Computed values

According to r²SCAN, an O atom (bonded to 2 In and 1 Ga; 3.42 Å from the defect) at interstitial H (charge +1; as a hydroxyl; nearest metals Zn at 2.6 Å, In at 2.6 Å, In at 2.7 Å, Ga at 3.3 Å and Ga at 3.6 Å) in low-density non-crystalline InGaZnO4 (mass density 4.75 g/cm³) (remark: such values missed their lab check; a learned potential made the glass; includes a lasting rearrangement of the glass) has an electric quadrupole coupling constant C_Q of the O-17 nucleus of 6.20 MHz and an electric field gradient asymmetry parameter of 0.18.